First-principles data

| Formula | Space group | Functional | N(EF) [per eV per atom] |
|---|---|---|---|
| Ru3 Si2 V1 | P4/mmm | r2SCAN meta-GGA | 0.36 |